crystal	space group	theory	bulk modulus [GPa]
NaHgIn₄	Cmmm, No. 65	r2SCAN	33